Computed values

compound & symmetry & theory & mean atomic volume [A^3/atom] \\
\hline
TiTaNbC3 & P3m1 & r²SCAN & 10.9 \\